## adsorbate-free Cu(111), one impact of a neutral 25 eV O atom, at normal incidence, aiming point 0.1 Å from the highest Cu atom, line of incidence 0.10 Å from surface Cu and 1.36 Å from Cu at a depth of 2.1 Å, substrate at 0 K, when the force on the projectile peaks
r2SCAN+rVV10 on r2SCAN geometries results
remark: not checked against measurements; one trajectory, not a mean
relative potential energy (reference: substrate at rest, projectile far from the surface): 19.80 eV

## H interstitial in an amorphous Ga-Zn mixed oxide (Ga:Zn = 1:1 by moles of metal), structure 6, 162 atoms per cell, E_F = E_C, μ = ½E(H2)
HISS results
remark: a learned potential made the glass; not checked against measurements; includes a lasting rearrangement of the glass
ΔE_f of OH adjacent to two trapped electrons at its lowest-energy site (q = -1): 0.04 eV